At the WC level, TiSnSe (space group P3m1) shows a density of states within about 0.4 eV of the Fermi level of 0.621 states/eV per atom.

At the PBEsol level, CuSe₄Zr₂ (space group I4₁/amd) shows a density of states within about 0.4 eV of the Fermi level of 0.381 states/eV per atom.